## an isolated pair of neutral Mn and Rb atoms, lowest electronic state found
scalar-relativistic r2SCAN results
highest occupied orbital energy (1.2 Å apart): -3.72 eV
highest occupied orbital energy (1.3 Å apart): -3.32 eV
highest occupied orbital energy (1.4 Å apart): -3.65 eV
highest occupied orbital energy (1.5 Å apart): -3.08 eV
highest occupied orbital energy (1.6 Å apart): -2.93 eV
highest occupied orbital energy (1.8 Å apart): -3.03 eV

## (101)-oriented α-cristobalite SiO2 with a single-silanol surface concentration of 4.9 × 10¹⁴ cm⁻², C atom (bonded to 3 H and C) of intact adsorbed AlH3(NEtMe2), coverage 0.61 per nm²
HSE06 ΔSCF on r2SCAN+rVV10 geometries results
remark: its lab check passed, but had no case like this
core-level C 1s binding energy (from the vacuum level of the adsorbate-free surface, calibrated to one measured line): 290.37 eV